Relaxed structures from a DFT study of the etch step CF3I(g) → CF3 (on 1 Si) + I (on 1 Si) (CF3I breaking its C-I bond) on bare Si(111), with adatoms and rest atoms (2×2)

They can include metastable forms and reference structures, such as a clean host or a free molecule. Learned potentials proposed many of the starting structures, and made any amorphous part.

A slab (CF3H12ISi75), relaxed in r2SCAN+rVV10 with the first 36 atoms held:
92
Lattice="13.3149 0 0 -6.6574 11.531 0 0 0 27.5" pbc="T T F"
H 2.221 0.004 6
H 8.894 0.004 6.002
H 5.542 1.939 6.002
H 12.199 1.91 6.002
H 2.236 3.848 6.002
H 8.879 3.847 6
H -1.115 5.782 6.002
H 5.541 5.754 6.002
H -4.421 7.691 6.002
H 2.221 7.691 6
H -1.116 9.598 6.002
H 5.543 9.626 6.002
Si 2.219 0 7.497
Si 8.877 0 7.497
Si -1.11 1.922 7.497
Si 5.548 1.922 7.497
Si 2.219 3.844 7.497
Si 8.877 3.844 7.497
Si -1.11 5.766 7.497
Si 5.548 5.766 7.497
Si -4.438 7.687 7.497
Si 2.219 7.687 7.497
Si -1.11 9.609 7.497
Si 5.548 9.609 7.497
Si 0 0 8.282
Si 6.657 0 8.282
Si 3.329 1.922 8.282
Si 9.986 1.922 8.282
Si 0 3.844 8.282
Si 6.657 3.844 8.282
Si -3.329 5.766 8.282
Si 3.329 5.766 8.282
Si 0 7.687 8.282
Si 6.657 7.687 8.282
Si -3.329 9.609 8.282
Si 3.329 9.609 8.282
Si 0.067 0.002 10.626
Si 3.296 1.865 10.626
Si 9.952 1.985 10.627
Si 6.729 3.846 10.627
Si 9.951 5.706 10.627
Si 3.294 5.829 10.627
Si 0.071 7.69 10.627
Si 3.294 9.549 10.627
Si -3.361 9.669 10.626
Si 6.665 0.002 10.662
Si -0.002 3.852 10.662
Si 6.655 7.684 10.662
Si 11.094 0.001 11.073
Si 4.44 3.846 11.071
Si -2.217 7.686 11.073
Si 4.461 0.001 11.503
Si 1.099 1.943 11.503
Si 7.761 1.911 11.519
Si -2.203 3.845 11.519
Si 1.103 5.755 11.519
Si 7.76 5.781 11.52
Si 4.455 7.689 11.52
Si 1.103 9.624 11.519
Si 7.757 9.592 11.503
Si 11.097 0.006 13.34
Si 4.444 3.853 13.339
Si -2.215 7.691 13.341
Si 4.343 0.005 13.9
Si 1.161 1.842 13.899
Si 7.844 2.049 13.925
Si 10.953 3.851 13.924
Si 7.841 5.644 13.925
Si 1.181 5.896 13.924
Si 4.296 7.691 13.925
Si 1.187 9.49 13.924
Si -5.497 9.698 13.898
Si 8.987 0.003 14.456
Si 12.144 1.834 14.461
Si 5.502 2.027 14.46
Si 2.333 3.857 14.458
Si 5.497 5.678 14.456
Si -1.162 5.863 14.456
Si -4.324 7.683 14.462
Si -1.155 9.512 14.461
Si 5.487 9.706 14.462
Si 2.221 0.004 14.877
Si 8.878 3.847 15.034
Si 2.221 7.691 15.034
Si 11.1 0.003 15.745
Si 4.439 3.846 15.739
Si -2.219 7.692 15.745
I -4.607 11.294 17.811
C -4.77 11.055 20.064
F -5.381 9.907 20.384
F 1.183 0.528 20.604
F -3.559 11.049 20.636

A slab (CF3H12ISi75), relaxed in r2SCAN+rVV10 with the first 36 atoms held:
92
Lattice="13.3149 0 0 -6.6574 11.531 0 0 0 27.5" pbc="T T F"
H 2.221 0.004 6
H 8.894 0.004 6.002
H 5.542 1.939 6.002
H 12.199 1.91 6.002
H 2.236 3.848 6.002
H 8.879 3.847 6
H -1.115 5.782 6.002
H 5.541 5.754 6.002
H -4.421 7.691 6.002
H 2.221 7.691 6
H -1.116 9.598 6.002
H 5.543 9.626 6.002
Si 2.219 0 7.497
Si 8.877 0 7.497
Si -1.11 1.922 7.497
Si 5.548 1.922 7.497
Si 2.219 3.844 7.497
Si 8.877 3.844 7.497
Si -1.11 5.766 7.497
Si 5.548 5.766 7.497
Si -4.438 7.687 7.497
Si 2.219 7.687 7.497
Si -1.11 9.609 7.497
Si 5.548 9.609 7.497
Si 0 0 8.282
Si 6.657 0 8.282
Si 3.329 1.922 8.282
Si 9.986 1.922 8.282
Si 0 3.844 8.282
Si 6.657 3.844 8.282
Si -3.329 5.766 8.282
Si 3.329 5.766 8.282
Si 0 7.687 8.282
Si 6.657 7.687 8.282
Si -3.329 9.609 8.282
Si 3.329 9.609 8.282
Si 0.069 0.001 10.626
Si 3.296 1.864 10.626
Si 9.952 1.984 10.626
Si 6.729 3.846 10.627
Si 9.951 5.705 10.626
Si 3.295 5.828 10.626
Si 0.072 7.689 10.626
Si 3.293 9.549 10.627
Si -3.36 9.667 10.626
Si 6.663 0.002 10.664
Si -0.002 3.85 10.663
Si 6.656 7.685 10.664
Si 11.094 0 11.07
Si 4.44 3.846 11.07
Si -2.216 7.684 11.072
Si 4.459 0 11.506
Si 1.1 1.941 11.505
Si 7.76 1.91 11.519
Si -2.204 3.845 11.517
Si 1.104 5.755 11.518
Si 7.76 5.781 11.52
Si 4.455 7.689 11.519
Si 1.102 9.624 11.52
Si 7.759 9.593 11.506
Si 11.095 0.005 13.338
Si 4.446 3.854 13.338
Si -2.215 7.693 13.339
Si 4.335 0.004 13.903
Si 1.161 1.842 13.906
Si 7.842 2.05 13.924
Si 10.952 3.853 13.921
Si 7.842 5.647 13.925
Si 1.18 5.897 13.922
Si 4.294 7.691 13.923
Si 1.183 9.49 13.925
Si -5.494 9.702 13.903
Si 8.985 0.004 14.454
Si 12.141 1.836 14.454
Si 5.5 2.026 14.459
Si 2.334 3.86 14.454
Si 5.497 5.679 14.454
Si -1.162 5.862 14.456
Si -4.32 7.684 14.463
Si -1.159 9.511 14.464
Si 5.487 9.705 14.459
Si 2.218 0.007 14.903
Si 8.878 3.848 15.033
Si 2.219 7.691 15.033
Si 11.097 0.004 15.739
Si 4.44 3.848 15.739
Si -2.219 7.694 15.747
I -3.946 10.651 17.701
F -2.087 9.437 19.732
C -3.402 9.695 19.679
F -4.051 8.533 19.839
F -3.709 10.485 20.712

A slab (CF3H12ISi75), relaxed in r2SCAN+rVV10 with the first 36 atoms held:
92
Lattice="13.3149 0 0 -6.6574 11.531 0 0 0 27.5" pbc="T T F"
H 2.221 0.004 6
H 8.894 0.004 6.002
H 5.542 1.939 6.002
H 12.199 1.91 6.002
H 2.236 3.848 6.002
H 8.879 3.847 6
H -1.115 5.782 6.002
H 5.541 5.754 6.002
H -4.421 7.691 6.002
H 2.221 7.691 6
H -1.116 9.598 6.002
H 5.543 9.626 6.002
Si 2.219 0 7.497
Si 8.877 0 7.497
Si -1.11 1.922 7.497
Si 5.548 1.922 7.497
Si 2.219 3.844 7.497
Si 8.877 3.844 7.497
Si -1.11 5.766 7.497
Si 5.548 5.766 7.497
Si -4.438 7.687 7.497
Si 2.219 7.687 7.497
Si -1.11 9.609 7.497
Si 5.548 9.609 7.497
Si 0 0 8.282
Si 6.657 0 8.282
Si 3.329 1.922 8.282
Si 9.986 1.922 8.282
Si 0 3.844 8.282
Si 6.657 3.844 8.282
Si -3.329 5.766 8.282
Si 3.329 5.766 8.282
Si 0 7.687 8.282
Si 6.657 7.687 8.282
Si -3.329 9.609 8.282
Si 3.329 9.609 8.282
Si 0.067 0.002 10.624
Si 3.295 1.863 10.626
Si 9.951 1.985 10.626
Si 6.728 3.845 10.627
Si 9.952 5.705 10.627
Si 3.295 5.828 10.627
Si 0.072 7.688 10.626
Si 3.294 9.549 10.626
Si -3.36 9.668 10.624
Si 6.663 0.001 10.665
Si -0.001 3.849 10.665
Si 6.655 7.683 10.663
Si 11.093 0.001 11.07
Si 4.438 3.845 11.069
Si -2.216 7.685 11.07
Si 4.458 0 11.508
Si 1.1 1.938 11.508
Si 7.76 1.911 11.519
Si -2.203 3.844 11.519
Si 1.104 5.754 11.519
Si 7.76 5.78 11.521
Si 4.455 7.689 11.52
Si 1.103 9.623 11.519
Si 7.758 9.593 11.497
Si 11.095 0 13.337
Si 4.449 3.856 13.337
Si -2.218 7.688 13.338
Si 4.339 0.003 13.909
Si 1.163 1.835 13.909
Si 7.846 2.05 13.924
Si 10.954 3.848 13.923
Si 7.843 5.645 13.927
Si 1.184 5.897 13.925
Si 4.298 7.692 13.927
Si 1.187 9.488 13.924
Si -5.494 9.702 13.887
Si 8.985 0.002 14.453
Si 12.142 1.829 14.458
Si 5.504 2.027 14.455
Si 2.334 3.856 14.455
Si 5.499 5.679 14.457
Si -1.161 5.861 14.453
Si -4.327 7.686 14.462
Si -1.156 9.508 14.458
Si 5.492 9.705 14.461
Si -4.438 11.528 14.908
Si 8.881 3.847 15.036
Si 2.224 7.692 15.039
Si 4.439 3.847 15.737
Si -2.222 7.687 15.741
Si 4.441 11.527 15.741
I -5.188 10.363 17.591
F 6.044 8.824 19.091
C 7.328 9.147 19.307
F 8.018 8.007 19.441
F 7.396 9.811 20.465
